First-principles data

When Ti2HfZn (I4/mmm) is calculated with r²SCAN+SOC, the DOS within ~0.2 eV of EF is 0.885 states/eV per atom and the Fermi-surface average of vF is 2.207 10⁵ m/s.
We ran DFT-LDA on hexagonal YNi2In (P6_3/mmc, hexagonal) and found that its DOS within ~0.2 eV of EF is 0.681 states/eV per atom.
When tetragonal TiRh2In (P4/mmm, tetragonal) is calculated with HSEsol, the DOS within ~0.2 eV of EF is 0.398 states/eV per atom and the Fermi-surface average of vF is 5.034 10⁵ m/s.
When orthorhombic TiIrRhPt (Pmmm, orthorhombic) (+3% uniaxial strain along [100]) is calculated with r2SCAN meta-GGA, the DOS within ~0.2 eV of EF is 0.495 states/eV per atom, the Fermi-surface average of vF is 5.214 10⁵ m/s, the elastic strain energy is 12.47 meV per atom and the σ (uniaxial, tension positive) is 9.116 GPa.
We ran HSE06 hybrid DFT on tetragonal ZrIr2Pd (P4/mmm, tetragonal) and found that its DOS within ~0.2 eV of EF is 0.446 states/eV per atom, its Fermi-surface average of vF is 6.129 10⁵ m/s, its polycrystalline shear modulus in the Voigt-Reuss-Hill approximation is 148.0 GPa, its E_VRH is 373.5 GPa, its second-order elastic constant C11 is 415.6 GPa and its second-order elastic constant C12 is 172.3 GPa.
When tetragonal CdSc2Ag (P4/mmm, tetragonal) (on the lattice of CdY2Ag) is calculated with MS2, the DOS within ~0.2 eV of EF is 0.846 states/eV per atom and the Fermi-surface average of vF is 3.662 10⁵ m/s.
We ran DFT-LDA on tetragonal CaIrSn (P4/nmm, tetragonal) and found that its DOS within ~0.2 eV of EF is 0.497 states/eV per atom.
When tetragonal Nb2Mo (I4/mmm, tetragonal) is calculated with r2SCAN meta-GGA, the DOS within ~0.2 eV of EF is 0.885 states/eV per atom, the Fermi-surface average of vF is 5.430 10⁵ m/s, the orientationally averaged unscreened plasma frequency is 7.462 eV, the free-carrier plasma energy in the ab plane is 7.883 eV, the intraband plasma frequency ωp (E ∥ c) is 6.538 eV and the product of resistivity and electron mean free path, averaged over directions is 6.319 10⁻¹⁶ Ω m².
We ran HSE06 hybrid DFT on tetragonal CoAuSn (I4/mmm, tetragonal) and found that its DOS within ~0.2 eV of EF is 0.377 states/eV per atom.
We ran MS1 on LaPdSn (P-62m) and found that its DOS within ~0.2 eV of EF is 0.276 states/eV per atom.
We ran BEEF-vdW on D022 VPt3 (I4/mmm) (+1% biaxial strain in the (100) plane) and found that its DOS within ~0.2 eV of EF is 0.922 states/eV per atom, its Fermi-surface average of vF is 3.158 10⁵ m/s, its spin polarisation in the vicinity of the Fermi level is 36.34 %, its largest local magnetic moment (spin contribution) is 0.848 Bohr magnetons, its elastic strain energy is 2.325 meV per atom and its average of the two in-plane principal stresses (tension taken as positive) is 2.621 GPa. When unstrained VPt3 (phase not stated) is measured, the ordered moment is 1 μB (for V, 1.7 K, atomically ordered).
When tetragonal Au5InGe (P4/mmm, tetragonal) is calculated with SCAN, the DOS within ~0.2 eV of EF is 0.324 states/eV per atom.
We ran SOGGA on orthorhombic VRuPtAu (Pmmm, orthorhombic) (+1.5% biaxial strain in the (100) plane) and found that its DOS within ~0.2 eV of EF is 0.980 states/eV per atom, its Fermi-surface average of vF is 2.735 10⁵ m/s, its spin polarisation in the vicinity of the Fermi level is 47.26 %, its largest local magnetic moment (spin contribution) is 0.800 Bohr magnetons, its elastic strain energy is 6.433 meV per atom and its average of the two in-plane principal stresses (tension taken as positive) is 4.828 GPa.
We ran DFT (PBEsol) on Hf2ZrSe4Te2 (P3m1) and found that its DOS within ~0.2 eV of EF is 0.213 states/eV per atom.
When orthorhombic AgPdSn (Amm2, orthorhombic) (on the lattice of AgInSn) is calculated with SCAN+rVV10, the DOS within ~0.2 eV of EF is 0.386 states/eV per atom and the Fermi-surface average of vF is 7.551 10⁵ m/s.
We ran r2SCAN meta-GGA on orthorhombic Sc2NiAs (Amm2, orthorhombic) (-1% biaxial strain in the (001) plane) and found that its DOS within ~0.2 eV of EF is 0.519 states/eV per atom, its Fermi-surface average of vF is 3.104 10⁵ m/s, its elastic strain energy is 2.376 meV per atom and its average of the two in-plane principal stresses (tension taken as positive) is -2.185 GPa.
We ran HSE06 hybrid DFT on hexagonal TaCuAl (P-62m, hexagonal) and found that its DOS within ~0.2 eV of EF is 0.353 states/eV per atom.
When cubic Ta2TiIr (Fm-3m, cubic) is calculated with r²SCAN+SOC, the DOS within ~0.2 eV of EF is 0.668 states/eV per atom and the Fermi-surface average of vF is 3.873 10⁵ m/s.
When C11b Cr2Al (I4/mmm, tetragonal) (+2% uniaxial strain along [100]) is calculated with HSE12, the DOS within ~0.2 eV of EF is 0.382 states/eV per atom, the Fermi-surface average of vF is 5.719 10⁵ m/s, the elastic strain energy is 5.611 meV per atom and the σ (uniaxial, tension positive) is 7.173 GPa.
We ran DFT-LDA on Ta2FeCoPt4 (Cmmm) (on the lattice of Ta2FeCoNi4) and found that its DOS within ~0.2 eV of EF is 0.735 states/eV per atom, its spin polarisation in the vicinity of the Fermi level is -24.77 % and its largest local magnetic moment (spin contribution) is 1.377 Bohr magnetons.
We ran DFT (PBEsol) on tetragonal ZnAu2Al (P4/mmm, tetragonal) (on the lattice of MgAu2Al) and found that its DOS within ~0.2 eV of EF is 0.250 states/eV per atom and its Fermi-surface average of vF is 12.22 10⁵ m/s.
When orthorhombic ordered Ta0.5Nb0.5 (Cmme, orthorhombic) is calculated with HSE06 hybrid DFT, the DOS within ~0.2 eV of EF is 1.150 states/eV per atom and the Fermi-surface average of vF is 4.848 10⁵ m/s.
We ran MS-B86bl on tetragonal LaMnCoP2 (I-4m2, tetragonal) and found that its DOS within ~0.2 eV of EF is 0.671 states/eV per atom.
We ran PBEsol+SOC on CoGe2N2S2 (C2/m) (at 2 GPa) and found that its DOS within ~0.2 eV of EF is 0.373 states/eV per atom.
When Mo3Rh2Co (P-6m2) is calculated with PBEsol+SOC, the DOS within ~0.2 eV of EF is 0.981 states/eV per atom, the largest local magnetic moment (spin contribution) is 0.524 Bohr magnetons and the largest absolute orbital contribution to an atom's magnetic moment is 0.042 Bohr magnetons.
When cubic BaWF6 (Fm-3m, cubic) (+2% uniaxial strain along [001]) is calculated with DFT (PBEsol) (remark: doubtful: the average over energy may be far from the value at the Fermi level itself, and can even change the other way), the DOS within ~0.2 eV of EF is 1.930 states/eV per atom.
When Hf4CN3 (I4/mmm) is calculated with DFT-LDA, the DOS within ~0.2 eV of EF is 0.258 states/eV per atom.
We ran DFT (PBEsol) on tetragonal Zr4PdHg (P4/mmm, tetragonal) and found that its DOS within ~0.2 eV of EF is 0.805 states/eV per atom, its polycrystalline shear modulus in the Voigt-Reuss-Hill approximation is 39.85 GPa, its E_VRH is 107.9 GPa, its second-order elastic constant C11 is 182.8 GPa, its second-order elastic constant C12 is 80.43 GPa and its second-order elastic constant C13 is 113.5 GPa.
We ran DFT (PBEsol) on orthorhombic Ti4ZnCoN2 (Amm2, orthorhombic) (-2.4% biaxial strain in the (010) plane) and found that its DOS within ~0.2 eV of EF is 0.576 states/eV per atom, its elastic strain energy is 19.09 meV per atom and its average of the two in-plane principal stresses (tension taken as positive) is -11.20 GPa.
When trigonal Sc2Ti3N4 (P-3m1, trigonal) (on the lattice of Sc2Hf3N4) is calculated with r2SCAN meta-GGA (remark: doubtful), the DOS within ~0.2 eV of EF is 0.468 states/eV per atom.
When orthorhombic Mg2La3Sn (Cmmm, orthorhombic) is calculated with HSE06 hybrid DFT, the DOS within ~0.2 eV of EF is 0.780 states/eV per atom.
When rock-salt zinc sulfide is calculated with DFT (PBEsol), the DOS within ~0.2 eV of EF is 0.244 states/eV per atom and the Fermi-surface average of vF is 3.653 10⁵ m/s.